Crystal	Symmetry	System	Method	Largest lasting moment of a d shell in the paramagnet [μB]	Largest instantaneous moment of a d shell [μB]	Mass enhancement of the quasiparticles
hexagonal FeB	P6̄m2	uniaxial strain ∥ [11̄00]: -0.75%	PBEsol+DMFT	0.177	1.638	1.391